DFT results

With rev-vdW-DF2//r2SCAN+rVV10, we obtain for the reaction O-H* + SiH3Me → O-SiH2Me* + H2 (first ligand exchange) on amorphous SiO2 with 4.1 OH per nm² (1.45 nm² cell) (remark: not checked against measurements; one patch of a glass that a learned potential made) a pre-reaction adsorption energy (negative = energetically favorable) of -0.51 eV, an E(separated products) − E(separated reactants) of -1.10 eV, a reaction energy at the best site found, after byproduct desorption and relative to the separated reactants of -1.17 eV, a pre-desorption reaction energy E_rxn (vs. separated reactants) of -1.15 eV and a gaseous product desorption energy of 0.05 eV.

Calculations on the reaction Si2H6(g) + H* → SiH3* + SiH4(g) (exchange with a surface group; the molecule's Si atom gives one of its own H atoms to the leaving group, and takes the surface's) at a surface Ge atom next to Si on H-terminated Si(001)-(2×1) (A = 2.36 nm² per surface cell) with r2SCAN+rVV10 (remark: not checked against measurements) yield a ΔE_ads before reaction (negative if bound) of -0.34 eV, an energy of reaction between isolated reactants and isolated products of -0.41 eV, a pre-desorption reaction energy, from separated reactants to adsorbed products of -0.58 eV and a product desorption energy of 0.16 eV.

With RPBE//r2SCAN+rVV10, we obtain for the reaction H2O(g) → OH* + H* (dissociative adsorption; OH goes to the Al adatom and H to the N rest atom) at an adatom and the nearest rest atom (bare Al and bare N) on clean (2×2)-reconstructed AlN(000-1) with aluminum adatoms (A = 1.00 nm² per surface cell) (remark: not checked against measurements) a ΔE_ads before reaction (negative if bound) of -1.01 eV and a product energy referenced to the separated reactants of -3.33 eV.

With RPBE//r2SCAN+rVV10, we obtain for the ligand transfer F* + AlCl(CH3)2 → CH3* + AlFCl(CH3), which hands CH3 to a top Hf atom (originally bonded to 5 F and 3 O; already with 1 CH3 in place of as many F) on m-HfO2(-111) fluorinated to 18.3 F per nm² (surface area of 1.31 nm² per cell) (remark: not checked against measurements; the starting surface has a lower form; the surface is metastable, as it has a lower form) an adsorption energy of the reactant in the initial state, negative when bound of -0.03 eV and a net reaction energy including product desorption, relative to the separated reactants, for the lowest-energy surface form found of 0.94 eV.

With r2SCAN+rVV10, we obtain for the etch step (*N)2(*NH)SiF + H2O(g) → (*N)2SiF(OH)···*NH2 (H2O adding across the Si-N back bond (to *NH); biaxially strained by +4%) on NH2/NH-terminated β-Si3N4(0001) (6.0 NH2/nm², 6.0 NH/nm²) (simulation cell of 1.62 nm²) (remark: not checked against measurements) an energy of adsorption before reaction (negative = favourable) of -0.44 eV and a relative energy of the product (separated reactants = 0) of 0.41 eV.

Calculations on the ligand transfer F* + HCl → Cl* + HF, which hands Cl to the added Hf atom (originally bonded to 6 F) on (100) HfF4 with one additional HfF4 unit (surface area of 1.52 nm² per cell) with HSE06-D3(BJ)//r2SCAN+rVV10 (remark: not checked against measurements) yield an adsorption energy of the reactant in the initial state, negative when bound of -0.58 eV, an E_rxn, isolated reactants to isolated products of 0.17 eV, an energy of the adsorbed product state with respect to the separated reactants of -0.29 eV and an E_des of the gaseous product of 0.46 eV.

With HSE06-D3(BJ)//r2SCAN+rVV10 with a CCSD(T) cluster correction, we obtain for the etch step (*Si)3Si• + CHF3(g) → (*Si)3SiF + CHF2(g) (the dangling bond taking F from CHF3) on Si(111) with a monolayer of H (one on each outermost Si atom) (simulation cell of 1.15 nm²) (remark: not checked against measurements) an energy of adsorption before reaction (negative = favourable) of -0.13 eV, an E(separated products) − E(separated reactants) of -0.30 eV, an energy change on forming the adsorbed products from the separated reactants of -0.42 eV and a desorption energy of the gas-phase product of 0.12 eV.

With r2SCAN+rVV10, we obtain for the ligand transfer F* + AlCl(CH3)2 → CH3* + AlFCl(CH3), which hands CH3 to a top Ga atom (originally bonded to 5 F) on GaF3(01-12) at its fivefold site (2.01 nm² cell) (remark: not checked against measurements) an adsorption energy of the reactant in the initial state, negative when bound of -2.33 eV, an E_rxn, isolated reactants to isolated products of -0.39 eV, an energy of the adsorbed product state with respect to the separated reactants of -2.82 eV and an E_des of the gaseous product of 2.43 eV.

Calculations on the reaction H(g) + CH3* → CH4(g) (abstraction by a radical) at a surface C atom on otherwise H-terminated 4H-SiC(000-1) (H adsorbed on a neighboring C atom, simulation cell of 0.98 nm²) with r2SCAN+rVV10 (remark: not checked against measurements) yield a pre-reaction adsorption energy (negative = energetically favorable) of -0.03 eV, an E(separated products) − E(separated reactants) of -1.07 eV, a pre-desorption reaction energy E_rxn (vs. separated reactants) of -1.21 eV and a gaseous product desorption energy of 0.14 eV.

With rev-vdW-DF2//r2SCAN+rVV10, we obtain for the etch step HCl(g) → Cl (on 3 In) + H (on 1 O) (HCl splitting its H-Cl bond, starting over In and O) on fluorinated (111) facet of bixbyite-phase In2O3 with 3.4 bridge-bonded F per nm² (simulation cell of 1.78 nm²) (remark: not checked against measurements) an energy of adsorption before reaction (negative = favourable) of -0.35 eV and a relative energy of the product (separated reactants = 0) of -1.51 eV.

Calculations on the reaction O-H* + SiCl4 → O-SiCl3* + HCl (first ligand exchange) on α-phase Al2O3(0001) surface after hydroxylation, with an areal density of bridging OH of 15.3 nm⁻² (A = 1.37 nm² per surface cell) with ωB97M-V//r2SCAN+rVV10 (remark: not checked against measurements) yield a ΔE_ads before reaction (negative if bound) of -0.49 eV, an energy of reaction between isolated reactants and isolated products of -0.44 eV and an E(separated products, best site found) − E(separated reactants) of -0.59 eV.

With RPBE//r2SCAN+rVV10, we obtain for the reaction H2(g) + Cl* → H* + HCl(g) (exchange with a surface group; the two bonds swap partners) at a surface Si atom on Cl-passivated Si(001)-(2×1) with one P atom immediately below the reaction site (A = 2.36 nm² per surface cell) (remark: not checked against measurements) a ΔE_ads before reaction (negative if bound) of 0.01 eV, an energy of reaction between isolated reactants and isolated products of 0.48 eV, a pre-desorption reaction energy, from separated reactants to adsorbed products of 0.50 eV and a product desorption energy of -0.02 eV.

With r2SCAN+rVV10, we obtain for the reaction SnCl2(g) + H* → SnHCl2* (insertion in a surface bond) at a surface Ge atom on H-terminated Ge(110) (A = 1.36 nm² per surface cell) (remark: not checked against measurements) a ΔE_ads before reaction (negative if bound) of -0.65 eV and a product energy referenced to the separated reactants of -0.68 eV.

With HSE06-D3(BJ)//r2SCAN+rVV10, we obtain for the reaction O-H* + SnI4 → O-SnI3* + HI (first ligand exchange) on hydroxylated rutile SnO2(110) with 4.7 terminal OH and 4.7 bridging OH per nm² (A = 1.29 nm² per surface cell) (remark: not checked against measurements; sensitive to the slab's thickness) a ΔE_ads before reaction (negative if bound) of -0.90 eV.